DFT results

- the gas-phase reaction CH3CHCCCH2 → CH2CHCCCH2 + H: a collision-limit estimate on r²SCAN-D4//PBE0-D3(BJ) with Lindemann falloff (remark: not checked against measurements) log10 of an upper bound on the rate constant in s⁻¹ at 300 °C, in 100 Pa of N₂ -11.2
- gas-phase reaction Al(N(CH3)2)2(hfac) → Al(N(CH3)2)2 + hfac, hfac: hexafluoroacetylacetonate: a collision-limit estimate on r²SCAN-D4//PBE0-D3(BJ) with Lindemann falloff (remark: not checked against measurements) log10 of an upper bound on the rate constant in s⁻¹ at 300 °C, in 100 Pa of N₂ -29.4
- the gas-phase reaction Al(CH3)BrCl → Al(CH3)Cl + Br: a collision-limit estimate on CCSD(T)//PBE0-D3(BJ) with Lindemann falloff (remark: not checked against measurements) log10 of an upper bound on the rate constant in s⁻¹ at 300 °C, in 100 Pa of N₂ -22.5
- gas-phase reaction SiI3OC(CH3)(CHC(CH3)(O)) → SiI2OC(CH3)(CHC(CH3)(O)) + I: a collision-limit estimate on ωB97M-V//PBE0-D3(BJ) with Lindemann falloff (remark: not checked against measurements) log10 of an upper bound on the rate constant in s⁻¹ at 300 °C, in 100 Pa of N₂ 4.8
- gas-phase reaction TiCl4 → TiCl3 + Cl: a collision-limit estimate on ωB97M(2)//PBE0-D3(BJ) with Lindemann falloff (remark: not checked against measurements) log10 of an upper bound on the rate constant in s⁻¹ at 300 °C, in 100 Pa of N₂ -17.9
- the gas-phase reaction CH3C(CH3)C(CH3)CH3 → CH3C(CH2)C(CH3)CH3 + H: a collision-limit estimate on PBE0-D3(BJ) with Lindemann falloff (remark: not checked against measurements) log10 of an upper bound on the rate constant in s⁻¹ at 300 °C, in 100 Pa of N₂ -14.0
- the gas-phase reaction cyclo[C(CH3)CH2CH2CH2CH2CH] → cyclo[C(CH3)CHCH2CH2CH2CH] + H: a collision-limit estimate on r²SCAN-D4//PBE0-D3(BJ) with Lindemann falloff (remark: not checked against measurements) log10 of an upper bound on the rate constant in s⁻¹ at 300 °C, in 100 Pa of N₂ -12.3
- gas-phase reaction Ir(EtCp)(cod) → Ir(cyclo[C(CH2)CHCHCHCH])(cod) + CH3, cod: 1,5-cyclooctadiene: a collision-limit estimate on r²SCAN-D4//PBE0-D3(BJ) with Lindemann falloff (remark: not checked against measurements) log10 of an upper bound on the rate constant in s⁻¹ at 300 °C, in 100 Pa of N₂ -7.7
- gas-phase reaction NbCl5 → NbCl4 + Cl: a collision-limit estimate on PBE0-D3(BJ) with Lindemann falloff (remark: not checked against measurements) log10 of an upper bound on the rate constant in s⁻¹ at 300 °C, in 100 Pa of N₂ -8.3
- gas-phase reaction Al(N(CH3)2)2(Me-amd) → Al(N(CH3)2)(Me-amd) + N(CH3)2, Me-amd: N,N'-dimethylacetamidinate: a collision-limit estimate on ωB97M(2)//PBE0-D3(BJ) with Lindemann falloff (remark: not checked against measurements) log10 of an upper bound on the rate constant in s⁻¹ at 300 °C, in 100 Pa of N₂ -15.8
- gas-phase reaction CH3C(CH3)NC(CH3)O → CH3C(CH3)N + CH3CO: a collision-limit estimate on ωB97M-V//PBE0-D3(BJ) with Lindemann falloff (remark: not checked against measurements) log10 of an upper bound on the rate constant in s⁻¹ at 300 °C, in 100 Pa of N₂ -9.9
- gas-phase reaction Al(iPr-amd)(CH3)2 → Al(CH3CH(CH3)NC(CH3)NCHCH3)(CH3)2 + CH3, iPr-amd: N,N'-diisopropylacetamidinate: a collision-limit estimate on ωB97M-V//PBE0-D3(BJ) with Lindemann falloff (remark: not checked against measurements) log10 of an upper bound on the rate constant in s⁻¹ at 300 °C, in 100 Pa of N₂ -9.9
- the gas-phase reaction SiH2Br2 → SiHBr2 + H: a collision-limit estimate on PBE0-D3(BJ) with Lindemann falloff (remark: not checked against measurements) log10 of an upper bound on the rate constant in s⁻¹ at 300 °C, in 100 Pa of N₂ -17.4
- the gas-phase reaction cyclo[C(CH3)CH2CH2CH2CH] → cyclo[C(CH3)CHCH2CH2CH] + H: a collision-limit estimate on r²SCAN-D4//PBE0-D3(BJ) with Lindemann falloff (remark: not checked against measurements) log10 of an upper bound on the rate constant in s⁻¹ at 300 °C, in 100 Pa of N₂ -12.7
- the gas-phase reaction Cu(iPr-amd) → Cu + iPr-amd, iPr-amd: N,N'-diisopropylacetamidinate: a collision-limit estimate on r²SCAN-D4//PBE0-D3(BJ) with Lindemann falloff (remark: not checked against measurements) log10 of an upper bound on the rate constant in s⁻¹ at 300 °C, in 100 Pa of N₂ -6.9
- gas-phase reaction Al(C2H5)3 → Al(C2H5)2 + C2H5: a collision-limit estimate on ωB97M(2)//PBE0-D3(BJ) with Lindemann falloff (remark: not checked against measurements) log10 of an upper bound on the rate constant in s⁻¹ at 300 °C, in 100 Pa of N₂ -9.8
- gas-phase reaction W((CH3)3CN)2(N(CH3)2)2 → W(CH3C(CH3)N)((CH3)3CN)(N(CH3)2)2 + CH3: a collision-limit estimate on ωB97M(2)//PBE0-D3(BJ) with Lindemann falloff (remark: not checked against measurements) log10 of an upper bound on the rate constant in s⁻¹ at 300 °C, in 100 Pa of N₂ -8.5
- gas-phase reaction Ir(EtCp)(chd) → Ir(cyclo[C(CH2)CHCHCHCH])(chd) + CH3, chd: 1,3-cyclohexadiene: a collision-limit estimate on r²SCAN-D4//PBE0-D3(BJ) with Lindemann falloff (remark: not checked against measurements) log10 of an upper bound on the rate constant in s⁻¹ at 300 °C, in 100 Pa of N₂ -7.8
- gas-phase reaction RuOF2 → RuF2 + O: a collision-limit estimate on ωB97M-V//PBE0-D3(BJ) with Lindemann falloff (remark: not checked against measurements; a ground state's spin is unsure; spin-orbit coupling is treated only roughly; the products need a change of spin) log10 of an upper bound on the rate constant in s⁻¹ at 300 °C, in 100 Pa of N₂ -22.5
- gas-phase reaction Co(tmeda)Cl2 → CoCl2 + tmeda, tmeda: tetramethylethylenediamine: a collision-limit estimate on ωB97M-V//PBE0-D3(BJ) with Lindemann falloff (remark: not checked against measurements; unsure, as CCSD(T) disagrees) log10 of an upper bound on the rate constant in s⁻¹ at 300 °C, in 100 Pa of N₂ -0.8
- gas-phase reaction MoCp(CO)2(NO) → Mo(CO)2(NO) + Cp: a collision-limit estimate on CCSD(T)//PBE0-D3(BJ) with Lindemann falloff (remark: not checked against measurements; a large T1 diagnostic; the program warned about an electronic state) log10 of an upper bound on the rate constant in s⁻¹ at 300 °C, in 100 Pa of N₂ -28.1
- gas-phase reaction Al(C2H5)2Cp → Al(C2H5)Cp + C2H5: a collision-limit estimate on ωB97M(2)//PBE0-D3(BJ) with Lindemann falloff (remark: not checked against measurements) log10 of an upper bound on the rate constant in s⁻¹ at 300 °C, in 100 Pa of N₂ -7.8
- the gas-phase reaction CH3N(CH3)CH2CH2NCH2 → CH3N(CH2)CH3 + CH2NCH2: a collision-limit estimate on ωB97M(2)//PBE0-D3(BJ) with Lindemann falloff (remark: not checked against measurements) log10 of an upper bound on the rate constant in s⁻¹ at 300 °C, in 100 Pa of N₂ -6.7
- gas-phase reaction HCOOH → COOH + H: a collision-limit estimate on ωB97M-V//PBE0-D3(BJ) with Lindemann falloff (remark: not checked against measurements) log10 of an upper bound on the rate constant in s⁻¹ at 300 °C, in 100 Pa of N₂ -23.6